DFT results

Compound	System	Functional	Remark	d(vacancy–N) for the closest N [Å]	d(vacancy–N) for the 2nd nearest N [Å]	Distance of the 3rd through 4th nearest nitrogen atoms from the vacant lattice site [Å]
beta-Si3N4	V_Si, in the q = -4 charge state	DFT-HSE06	its small supercell probably lowers the symmetry; a lower structure may have been missed; this charge state may not be the stable one	1.84	1.88	1.93